First-principles data

PBE run on NbMoB4 [#191], neutral Nb-site vacancy, supercell size: 24 atoms, reference: pure elements (remark: doubtful: it includes the strain energy of another functional's geometry) finished: formation energy = 1.7 eV
PBEsol run on GaSe, neutral Se-site vacancy (site 2 of 3) in a sheet, 36-atom supercell, Ga-rich conditions finished: formation energy = 1.5 eV
PET-OMat-S (machine-learned potential) run on Zr6AlSiC4 [#187], neutral Zr-site vacancy (site 2 of 3), supercell size: 36 atoms, reference: pure elements finished: formation energy = 4.7 eV
MACE-MPA-0 (machine-learned potential) run on cubic BAs [#216], neutral B-on-As antisite, 32-atom supercell, As-rich conditions finished: formation energy = 1.7 eV
r2SCAN+D3(BJ) run on WMoS2Se2 [Pm], neutral Mo vacancy (site 2 of 2), 24-atom cell, from the pure elements finished: formation energy = 5.8 eV
PBE run on C15 CaPd2, neutral Ca-site vacancy, 24-atom supercell, Pd-rich conditions (remark: doubtful: it includes the strain energy of another functional's geometry) finished: formation energy = -0.1 eV
PET-OMat-S (machine-learned potential) run on In2Ga4P5As [Pm], neutral P vacancy (site 5 of 5), 24-atom cell, from the pure elements finished: formation energy = 2.3 eV
MACE-MPA-0+D3(BJ) (machine-learned potential) run on rutile SnO2 [P42/mnm], neutral Sn vacancy, 24-atom cell, O-rich finished: formation energy = 6.5 eV
PBEsol run on TaTi3Si4 [#47], neutral Ti-on-Ta antisite, supercell size: 32 atoms, reference: pure elements finished: formation energy = -0.6 eV
PET-OMAD-S (machine-learned potential) run on Sn2GeSeTe2 [P3m1], neutral Ge-on-Sn antisite (next to 6 Te), 24-atom cell, from the pure elements finished: formation energy = 0.4 eV
r²SCAN run on kyanite (Al2SiO5) [P-1], neutral O vacancy (site 9 of 10), 32-atom cell, from the pure elements (remark: doubtful) finished: formation energy = 6.7 eV
PBEsol run on SrHfO3 [#62], neutral Sr-site vacancy, supercell size: 40 atoms, reference: pure elements finished: formation energy = 9.1 eV
PET-OMat-S (machine-learned potential) run on Nb2VCN2 [#139], neutral N-site vacancy, supercell size: 30 atoms, reference: pure elements finished: formation energy = 1.6 eV
PBE run on Ga3Al2P5 [Cm], neutral Ga-on-Al antisite (site 2 of 2), 30-atom cell, from the pure elements finished: formation energy = 0.4 eV
PET-OMAD-S (machine-learned potential) run on AgAl3 [#2], neutral interstitial Ag, 32-atom supercell, Ag-rich conditions finished: formation energy = 2.4 eV
rev-vdW-DF2 run on ordered Si0.5Ge0.5O2 [#115], neutral Si-site vacancy, supercell size: 24 atoms, reference: pure elements finished: formation energy = 13.8 eV
r²SCAN run on ScGeSbTe4 [#160], neutral Sc-on-Sb antisite, supercell size: 28 atoms, reference: pure elements (remark: doubtful: it includes the strain energy of another functional's geometry) finished: formation energy = -3.2 eV
PBEsol run on fcc Ir, neutral interstitial Ir, supercell size: 27 atoms, reference: pure elements finished: formation energy = 11.8 eV
PBEsol run on ordered AlSe0.5S0.5, neutral Se-site vacancy in a sheet, supercell size: 36 atoms, reference: pure elements finished: formation energy = 2.7 eV
PBE run on K2PtH6 [#225], neutral K-site vacancy, supercell size: 36 atoms, reference: pure elements finished: formation energy = 4.5 eV
PBEsol run on AuCuAl4 [Cccm], neutral Al-on-Cu antisite, 36-atom cell, from the pure elements finished: formation energy = 0.6 eV
PBE+D3(BJ) run on ordered In0.75Ga0.25Se [#156], neutral In-site vacancy (site 3 of 3), supercell size: 32 atoms, reference: pure elements (remark: doubtful) finished: formation energy = 2.4 eV
PBEsol run on WSiC2 [#186], neutral Si-on-C antisite (next to 1 Si and 3 W), supercell size: 32 atoms, reference: pure elements finished: formation energy = 0.9 eV
PBE run on YInSc4N6 [#65], neutral N-site vacancy (site 1 of 4), supercell size: 24 atoms, reference: pure elements finished: formation energy = 1.8 eV
PBE run on ordered In0.5Ga0.5Sb [#156], neutral In-on-Ga antisite (site 3 of 3), supercell size: 36 atoms, reference: pure elements (remark: doubtful: it includes the strain energy of another functional's geometry) finished: formation energy = 0.3 eV
PBEsol run on Ca2Y2CAs2 [#187], neutral C-site vacancy, supercell size: 28 atoms, reference: pure elements finished: formation energy = 0.2 eV
SevenNet-0+D3(BJ) (machine-learned potential) run on K2GeF6 [#147], neutral interstitial F, supercell size: 27 atoms, reference: pure elements finished: formation energy = 0.8 eV
LDA run on Mn3SeTe2 [#164], neutral Mn-site vacancy (next to 3 Se and 3 Te), supercell size: 24 atoms, reference: pure elements (remark: doubtful: it includes the strain energy of another functional's geometry) finished: formation energy = -1.3 eV
PBEsol run on Cu [I4/mmm], neutral Cu vacancy, under -0.8% of biaxial strain in the (001) plane, 27-atom cell, from the pure elements (remark: doubtful: it includes the strain energy of another functional's geometry) finished: formation energy = 1.8 eV [lab value: Cu (fcc, Fm-3m): vacancy formation energy 1.17 eV (differential dilatometry)]
PBEsol run on TiTaAl6 [#123], neutral Al-on-Ta antisite, supercell size: 32 atoms, reference: pure elements (remark: doubtful: it includes the strain energy of another functional's geometry) finished: formation energy = 1.9 eV
PET-OMat-S (machine-learned potential) run on Hf2Nb3WN6 [P3m1], neutral W-on-Hf antisite (site 1 of 2), 48-atom cell, from the pure elements finished: formation energy = 3.1 eV
SevenNet-0 (machine-learned potential) run on MgZnO2 [Pmn21], neutral Zn-on-Mg antisite, under +2% of biaxial strain in the (001) plane ({0001} on the underlying hexagonal axes), 32-atom cell, from the pure elements finished: formation energy = 2.4 eV